DFT results

## Li3PS4 in I-42m, No. 121
r²SCAN results
shear modulus: 15 GPa
Young's modulus: 40 GPa
experiment: Li3PS4 (amorphous): Young's modulus 17 GPa (75Li2S-25P2S5 glass, approximate, compression stress-strain curve)

## ZrAuGa in F-43m, No. 216
r²SCAN results
shear modulus: 54 GPa
Young's modulus: 143 GPa

## PdBi in P63/mmc, No. 194
r2SCAN+rVV10 results
net moment: 0.00 μB per atom

## MnFeCoSi in F-43m, No. 216
the RPA on formation and cohesion (on r2SCAN's orbitals) results
cohesive energy by the RPA: 4.12 eV per atom